Crystal  Space group  System  Method  Remark  Result
GeH4 on beta-Si3N4 (0001) having 6.0 OH/nm² plus 6.0 NH/nm²  -  not dissociated, surface concentration 0.67E14 cm-2  rev-vdW-DF2//r²SCAN+rVV10  not checked against measurements; the surface is metastable, as it has a lower form  Ead (negative values indicate attraction to the surface) -0.21 eV
IrAl  Pm-3m  free-standing 0.83 nm diameter [100] nanowire, 12 atoms per repeat, as Al6Ir6  RPBE on rescaled r²SCAN geometries  not checked against measurements  formation energy per atom relative to the parent bulk crystal at 0 K 0.883 eV/atom; excess energy normalized by the nominal surface area at 0 K 2.13 J m⁻²
BaAuSn3  I4mm  r2SCAN structure  GGA-PBEsol  -  Sharvin conductance per unit area through the (001) plane 0.134 ×10¹⁵ S/m²; Sharvin conductance per unit area through the (100) plane 0.380 ×10¹⁵ S/m²; Sharvin conductance per unit area through the (110) plane 0.376 ×10¹⁵ S/m²; Sharvin conductance per unit area through the (101) plane 0.351 ×10¹⁵ S/m²; Sharvin conductance per unit area through the (111) plane 0.362 ×10¹⁵ S/m²
oxidative reaction of H2O2 with the Ge–H bond of GeH(SiH3)F–H (a molecular model of SiGe) in aqueous medium  -  3 additional explicit water molecules, 1 M etchant, stepwise oxidation  PBE0-D3(BJ)/SMD//B3LYP-D4  this method missed its lab check; the change with temperature is unreliable; ωB97M-V's barriers for Ge and SiGe are far above those from measured etch rates  log10 of the pseudo-first-order Eyring rate constant per bond in s⁻¹ at 80 °C and 1 mol/L etchant -7.3